{"formula": "adsorbed Hf monomer at a type-B step (triangular microfacet) on Rh(111)", "xc": "DFT-PBEsol", "remark": "the same calculation in r2SCAN+rVV10 missed its lab check on metal adatoms", "energy change on adsorbing a free atom at the step's foot (negative if bound) [eV]": -9.119}
{"formula": "a single Sb adatom at a close-packed step of fcc Co(100)", "xc": "r²SCAN+rVV10", "remark": "not checked against measurements", "energy change on adsorbing a free atom at the step's foot (negative if bound) [eV]": -4.688}
{"formula": "adsorbed Fe monomer at a type-B step (triangular microfacet) on Pd(111)", "xc": "DFT-PBEsol", "remark": "the same calculation in r2SCAN+rVV10 missed its lab check on metal adatoms; the adatom is metastable, as it's lower once it enters or rearranges the surface; the program warned about an electronic state", "energy change on adsorbing a free atom at the step's foot (negative if bound) [eV]": -5.429}
{"formula": "single Al adatom at a B-type step on Al(111) with Ge in every other edge site", "xc": "RPBE", "remark": "the same calculation in r2SCAN+rVV10 missed its lab check on metal adatoms; the adatom is metastable, as it's lower once it enters or rearranges the surface; the added element's arrangement is assumed", "energy change on adsorbing a free atom at the step's foot (negative if bound) [eV]": -2.804}
{"formula": "a single Ti adatom at an A step (with a square microfacet) of Cu(111)", "xc": "DFT-PBEsol", "remark": "the same calculation in r2SCAN+rVV10 missed its lab check on metal adatoms; the adatom is metastable, as it's lower once it enters or rearranges the surface", "energy change on adsorbing a free atom at the step's foot (negative if bound) [eV]": -4.870}
{"formula": "isolated Hf adatom at a close-packed step edge of Ir(100)", "xc": "DFT-PBEsol", "remark": "the same calculation in r2SCAN+rVV10 missed its lab check on metal adatoms", "energy change on adsorbing a free atom at the step's foot (negative if bound) [eV]": -9.883}
{"formula": "single Al adatom at a square-microfacet (A-type) step on the Ni(111) surface", "xc": "r²SCAN+rVV10", "remark": "this method missed its lab check on metal adatoms", "energy change on adsorbing a free atom at the step's foot (negative if bound) [eV]": -5.040}
{"formula": "single Al adatom at a square-microfacet (A-type) step on the Re(0001) surface", "xc": "r²SCAN+rVV10", "remark": "this method missed its lab check on metal adatoms", "energy change on adsorbing a free atom at the step's foot (negative if bound) [eV]": -5.172}
{"formula": "a single Mo adatom at a close-packed step of V(110)", "xc": "r²SCAN+rVV10", "remark": "this method missed its lab check on metal adatoms; the adatom is metastable, as it's lower once it enters or rearranges the surface", "energy change on adsorbing a free atom at the step's foot (negative if bound) [eV]": -5.341}